Computed values

* orthorhombic K₂S₃Zr in Cmc2₁, no. 36: PBE calculated least direct gap 1.89 eV
* orthorhombic AuBeRbS₂ in Fmmm, no. 69: HSEsol calculated band gap 2.82 eV
* monoclinic aluminum arsenate (AlAsO₄) in P2/c, no. 13: AFQMC on cohesion (with the RPA's size correction) cohesive energy by AFQMC 5.15 eV per atom, share of the cohesive energy that comes from correlation 44 %
* cubic AlFe₂V in Fm3̄m, no. 225: r²SCAN volume 11.3 Å³ per atom
* trigonal Li₃N₃U in P3̄1m, no. 162: PBE density 6.05 g/cm³, energy above competing phases 162 meV/atom, cohesive energy 4.70 eV/atom
* cubic CuFe₁₂N₄ in Im3̄, no. 204: r²SCAN largest atomic moment 2.69 μB, magnetisation 0.75 T, size of the spin polarisation at Fermi level 5 %, lead of parallel spins over the best other order -15 meV per magnetic atom
* NbI2Br2 in P-1: r2SCAN+D4 net magnetic moment 0.00 μB per atom
* tetragonal Br₅Cs₂Mn in P4/mmm, no. 123: r2SCAN+U+rVV10 largest atomic moment 4.00 μB, magnetisation 0.00 T, lead of parallel spins over the best other order -22 meV per magnetic atom
* Li2Mn5F12 in C2/m: PBE calculated least direct gap 2.27 eV
* orthorhombic PtSSn in Pca2₁, no. 29: r2SCAN+rVV10 volume 19.3 Å³ per atom
* rhombohedral KO₂Sc in R3̄m, no. 166: r2SCAN+rVV10 volume 13.5 Å³ per atom
* LiReO4 in Cmcm: r2SCAN+rVV10 density 5.58 g/cm³, energy above competing phases -135 meV/atom, cohesive energy 5.50 eV/atom [measured: LiReO4 (phase not stated): density = 4.61 g/cm³]
* Sr2MnFeO6 in Fm-3m: r²SCAN largest atomic moment 3.12 μB, magnetisation 0.73 T, size of the spin polarisation at Fermi level 88 %, lead of parallel spins over the best other order 8 meV per magnetic atom
* orthorhombic LaMgZn₂ in Cmcm, no. 63: PBEsol density 5.57 g/cm³, states at Fermi level 0.86 per eV per atom
* monoclinic F₄KRu in P2₁/c, no. 14: r²SCAN volume 14.4 Å³ per atom
* AcTh2PS4 in P212121: HSE06 calculated least direct gap 1.37 eV, calculated band gap with spin-orbit coupling 1.32 eV